Calculated properties

r2SCAN meta-GGA run on HfCu4In [F-43m] finished: electrons per atom (filled shells, In 5p) = 2.9, band centre from the Fermi level (filled shells, In 5p) = -3.92 eV